Formula & Space group & System & Theory & Remark & Result & experiment \\
\hline
monoclinic Ru$_{2}$GeSi & P2$_{1}$, monoclinic & temperature: 600, carriers: holes, doping: 19 & DFT-r2SCAN & - & mobility of holes at 600 K by AMSET along the second-best axis 21 cm²/(V s); share of polar phonons in the pure crystal's scattering of holes at 600 K 91 %; rate at which polar phonons scatter holes in the pure crystal at 600 K 34.0 per ps; mobility with 10¹⁹ holes per cm³ at 600 K by AMSET 21 cm²/(V s); conductivity with 10¹⁹ holes per cm³ at 600 K by AMSET 1779 S/cm; peak power factor with holes at 600 K by AMSET along the best axis 97.5 μW/(cm K²) & - \\
(331)-oriented cubic AgS surface & F$\bar{4}$3m, cubic & - & DFT-r2SCAN & perhaps lowered by a distortion & surface energy 0.13 J/m² & - \\
tetragonal RbNaIn$_{2}$Te$_{4}$ & P4/mcc, tetragonal & - & r²SCAN+rVV10 & - & net magnetic moment 0.00 μB per atom & - \\
orthorhombic ZnGa$_{2}$GeN$_{4}$ & Pmn2$_{1}$, orthorhombic & - & Boltzmann equation in r²SCAN & - & share of the lattice thermal conductivity that is tunnelling between modes at 300 K by the Boltzmann equation in r2SCAN 0.24 %; ratio of the best direction's lattice thermal conductivity to the worst's at 300 K by the Boltzmann equation in r2SCAN 1.09; lattice thermal conductivity in its worst direction at 300 K by the Boltzmann equation in r2SCAN 89.44 W/(m K); mean width of the phonons, as a share of their frequency, at 300 K by the Boltzmann equation in r2SCAN 0.44 %; mean lattice thermal conductivity at 300 K by the Boltzmann equation in r2SCAN 93.07 W/(m K); mean lattice thermal conductivity in r2SCAN at 300 K in grains of 20 nm 9.6 W/(m K) & - \\
orthorhombic calcium silicon nitride & P2$_{1}$2$_{1}$2$_{1}$, orthorhombic & - & DFT-HSE06 & - & theoretical least direct gap 5.50 eV & CaSiN2 (orthorhombic, Pbca): optical gap 4.16 eV (approximate value, diffuse reflection spectrum) \\
monoclinic KSb$_{3}$S$_{5}$ & P2$_{1}$/c, monoclinic & - & r²SCAN+rVV10 & - & static dielectric constant 29.4 & - \\
orthorhombic BeGa$_{2}$GeN$_{4}$ & Pmn2$_{1}$, orthorhombic & temperature: 300 & Boltzmann equation in r²SCAN & - & mean lattice thermal conductivity at 300 K by the Boltzmann equation in r2SCAN 67.09 W/(m K); lattice thermal conductivity in r2SCAN at 300 K in the worst direction 61.3 W/(m K); ratio of the best direction's lattice thermal conductivity to the worst's at 300 K by the Boltzmann equation in r2SCAN 1.15; mean width of the phonons, as a share of their frequency, at 300 K by the Boltzmann equation in r2SCAN 0.29 %; share of the lattice thermal conductivity that is tunnelling between modes at 300 K by the Boltzmann equation in r2SCAN 0.24 % & - \\
tetragonal CsCuZnTe$_{2}$ & I$\bar{4}$m2, tetragonal & - & DFT-HSE06 & - & net magnetic moment 0.00 μB per atom & - \\
orthorhombic Mg$_{2}$Zn & Pnnm, orthorhombic & - & r²SCAN, from the optical spectrum & - & plasma energy of the free electrons 6.64 eV & - \\
monoclinic zirconium(IV) molybdate & C2/m, monoclinic & - & vdW-DF3-opt2 & - & formation energy -2.50 eV per atom & - \\
hexagonal Ba$_{2}$SrC$_{6}$F$_{5}$ & P$\bar{6}$m2, hexagonal & - & DFT-r2SCAN & - & formation energy -2.25 eV per atom & - \\
trigonal Ga$_{3}$Mo$_{4}$Se$_{10}$S & P321, trigonal & - & r²SCAN+rVV10 & - & formation energy -0.74 eV per atom & - \\
orthorhombic Cs$_{2}$NiTe$_{2}$ & Pnnm, orthorhombic & - & r²SCAN+rVV10 & - & volume 37.3 Å³ per atom & - \\
Na6LaSb3 & R-3m & temperature: 900, bands: hse06, doping: 19 & Boltzmann transport at a constant relaxation time (r²SCAN's bands fitted to HSE06's, with spin-orbit coupling) & - & Seebeck coefficient with 10¹⁹ electrons per cm³ at 900 K from the bands alone -487 μV/K; conductivity mass with 10¹⁹ electrons per cm³ at 900 K 0.64 mₑ; complexity factor with 10¹⁹ electrons per cm³ at 900 K 3.7; peak power factor with electrons at 900 K for 10 fs 55.0 μW/(cm K²); peak power factor with electrons at 900 K for 10 fs along the best axis 79.7 μW/(cm K²); ratio of the best axis's peak power factor with electrons at 900 K to the worst axis's at that doping 11.9 & - \\
rhombohedral LuV(BO$_{3}$)$_{2}$ & R$\bar{3}$, rhombohedral & - & DFT-r2SCAN & - & shear modulus 77 GPa; Young's modulus 203 GPa & - \\
CrNbO4 & P2/c & (11-1) surface & DFT-r2SCAN & - & surface energy 0.80 J/m² & - \\
tetragonal arsenic anhydride & P4$_{1}$2$_{1}$2, tetragonal & - & Boltzmann equation in r²SCAN & - & share of the lattice thermal conductivity that is tunnelling between modes in r2SCAN at 300 K 9.00 %; ratio of the best direction's lattice thermal conductivity to the worst's at 300 K by the Boltzmann equation in r2SCAN 2.84; lattice thermal conductivity in its worst direction at 300 K by the Boltzmann equation in r2SCAN 3.05 W/(m K); mean width of the phonons, as a share of their frequency, in r2SCAN at 300 K 2.0 %; mean lattice thermal conductivity at 300 K by the Boltzmann equation in r2SCAN 4.92 W/(m K) & - \\
cubic Rb$_{6}$CaF$_{8}$ & Fm$\bar{3}$m, cubic & - & DFT-r2SCAN & - & net magnetic moment 0.00 μB per atom & - \\
Ti3B3N & Cmcm & - & DFT-r2SCAN & - & bulk modulus 249 GPa & - \\
(1$\bar{1}$0)-oriented triclinic La$_{2}$Ga$_{3}$AlN$_{6}$ surface & P1, triclinic & - & DFT-PBEsol & - & surface energy 1.29 J/m² & - \\
trigonal PmCu$_{2}$BS$_{4}$ & P3$_{1}$21, trigonal & - & DFT-r2SCAN & - & bulk modulus 93 GPa & - \\
rhombohedral MgHf$_{3}$B$_{4}$C$_{2}$ & R$\bar{3}$m, rhombohedral & - & DFT-PBEsol & - & bulk modulus 206 GPa & - \\
monoclinic RbTeO$_{3}$ & C2/c, monoclinic & - & DFT-r2SCAN & - & volume 15.2 Å³ per atom & - \\
tetragonal Cu$_{5}$HgSn$_{2}$Te$_{4}$Se$_{4}$ & P$\bar{4}$2m, tetragonal & - & DFT-r2SCAN & - & shear modulus 21 GPa; Young's modulus 55 GPa & - \\